r2SCAN+rVV10 run on LaYS3 (Pnma) finished: E_f = -2.50 eV atom⁻¹
PBE run on TaNiSi2 (No. 63) finished: E_f = -0.31 eV atom⁻¹
r2SCAN run on MgZnSe2 (No. 26) finished: E_f = -1.15 eV atom⁻¹
r2SCAN run on NaLiTa2O6 (P-31m) finished: E_f = -2.81 eV atom⁻¹
r2SCAN run on LiBiO2 (No. 107) finished: E_f = -1.49 eV atom⁻¹
r2SCAN+rVV10 run on V2O(PO4) (No. 2) finished: E_f = -2.52 eV atom⁻¹
r2SCANh run on TaNbO2N2 (No. 2) finished: E_f = -2.10 eV atom⁻¹
r2SCAN run on Y2Se3 (No. 70) finished: E_f = -2.20 eV atom⁻¹
PBE run on Fe5Rh7Sn4 (No. 23) finished: E_f = -0.24 eV atom⁻¹
r2SCAN run on Cr2RhO4 (No. 227) finished: E_f = -1.77 eV atom⁻¹
PBE run on NaTl-type LiIn finished: E_f = -0.27 eV atom⁻¹
r2SCAN run on ThPd2Ga (No. 62) finished: E_f = -0.88 eV atom⁻¹